Simulation summary

Compound & Symmetry & System & Method & Tensile surface stress τ averaged over in-plane directions [N/m] \\
\hline
Zr$_6$CO & #155 & (10$\bar{1}$0) face, Zr$_6$CO termination above Zr$_6$CO & r2SCAN & 1.8 \\
ThSi2-type YSi2 & I41/amd & (105) surface, ending in Si over Y, Si and Si & r2SCAN & 1.4 \\
thallium pyrovanadate & #164 & (0001) face, Tl termination above 3 O & r2SCAN & 0.5 \\
SrZn4Ge3 & P4/mmm & (102) surface, ending in Zn over Ge & r2SCAN & 1.4 \\
Ti4C3N & Pm-3m & (110) surface, ending in half a plane of Ti2C2 over Ti2CN & r2SCAN & 0.5 \\
V4Co5Sb5 & I-4 & (120) surface, ending in V4Co5Sb5 over V4Co5Sb5 & r2SCAN & 1.6 \\
Zr2TiInN & P4/mmm & (110) surface, ending in half a plane of Zr over TiInN & r2SCAN & 0.6 \\
Sc3RuC4 & C2/m & (20-1) surface, ending in half a plane of Sc over 2 C, Sc and Ru & r2SCAN & 0.7 \\